Simulation summary

Compound; Space group; Theory; Magnetic moment [μB per atom]
W₃S₁₆; P1; r²SCAN+rVV10; 0.00